Calculated properties

- gas-phase dissociative ionization e⁻ + AlBr3(SMe2) → AlBr3 + Me2S⁺ + 2 e⁻: PBE0-D3(BJ)//ωB97X-D3(BJ) (remark: not checked against measurements) thermochemical threshold energy at 0 K 9.78 eV
- alpha-Al2O3 in R-3c, In on Al's site, charge +1, spin 1/2, about C1 symmetry, nucleus: O with 4 Al at 1.89 to 2.10 Å, 2.39 Å from the atom with the most spin: hybrid DFT (HSE06) isotropic ¹⁷O hyperfine coupling a -38.6 MHz, axial ¹⁷O hyperfine coupling b (A∥ = a + 2b) -57.9 MHz, quadrupole coupling eQVzz/h of ¹⁷O -4.72 MHz, field-gradient asymmetry η 0.31, net spin on the atom (in its Voronoi cell) 0.350 electrons, net s spin on the atom (in its PAW sphere) 0.007 electrons
- a 4-layer stack of InSe in AbbA BccB CbbC AccA stacking, sites lettered from the bottom, anions in capitals: r2SCAN+rVV10 spacing between the facing atomic planes of layers 1 and 2 (from the bottom) 3.121 Å, spacing between the facing atomic planes of layers 2 and 3 (from the bottom) 3.163 Å, spacing between the facing atomic planes of layers 3 and 4 (from the bottom) 3.121 Å
- *SiClF → *SiCl + *F on CoSi2(111) (Si-terminated): RPBE//rev-vdW-DF2 (remark: not checked against measurements) reaction energy (each species adsorbed separately) 0.04 eV